Computed values

According to hybrid DFT (HSE06), an O vacancy with 2 N in place of 2 O beside it near the interface of Al2O3 on As-terminated In0.5Ga0.5As(001) (1.0 Å into amorphous Al2O3 from interface 1, the upper As-terminated In0.5Ga0.5As(001) face against Al2O3) (remark: one site in one model; one charge is only metastable; the glass itself may hold the carrier; includes a wider rearrangement of the stack; its depth differs with its charge; this method missed its lab check) has a 0/-2 CTL relative to the In0.5Ga0.5As VBM of 1.16 eV.